- tetragonal SnHg2GeAs4 (I-4): PBEsol formation energy from the elements 0.02 eV/atom
- tetragonal AgMgTi4Zr6 (I4/mmm): PET-MAD-S 1.6 (machine-learned potential) (remark: doubtful: it relaxed to a cell whose proportions differ from the given one's by over 8%) bulk modulus B 77 GPa
- monoclinic InLiMg2Se4 (Cm): PET-MAD-S 1.6 (machine-learned potential) (remark: without LO-TO splitting) ω_max(Γ) 367 1/cm
- tetragonal iridium monoboride (IrB) (P4/nmm): rSCAN average DOS within approximately ±0.2 eV of the Fermi level 0.298 states/eV per atom, mean magnitude of the group velocity on the Fermi surface 5.739 10⁵ m/s
- Cs2SrF4 (I4/mmm), at 4 GPa: r2SCAN mean atomic volume 21.8 A^3/atom
- rhombohedral Al4InAsSb4 (R3m): HSE03 calculated direct gap E_g,dir 0.387 eV
- Zr2Ta2CoIrSi4 (C222): r2SCAN lowest ω_opt(Γ) (< 0 if imaginary) 52.17 1/cm
- trigonal SnZr2Se3Te3 (P3m1), cell parameters taken from Zr2TiSe3Te3: r2SCAN+SOC calculated bandgap 0.00 eV
- trigonal BiSnIn2Ni (P3m1): r2SCAN (remark: without LO-TO splitting) ω_max(Γ) 184 1/cm
- hexagonal CuLuGe (P63mc): PET-OMAD-S (machine-learned potential) shear modulus (VRH average) 62.39 GPa, Hill-averaged Young's modulus 154.3 GPa, elastic constant C11 186.1 GPa, elastic constant C12 77.11 GPa, elastic constant C13 53.05 GPa, elastic constant C33 150.4 GPa
- Y2Si3 (Imm2): rSCAN calculated bandgap 0.00 eV
- tetragonal scheelite bismuth orthovanadate (I41/a), +3% (110) biaxial strain: HISS calculated direct gap E_g,dir 4.121 eV